## monoclinic Cu3ZrO5 in P21/c
r2SCAN results
largest atomic magnetic moment: 0.59 μB
magnetisation μ_0M: 0.00 T
energy by which FM order is favored over the best competing order: -76 meV per magnetic atom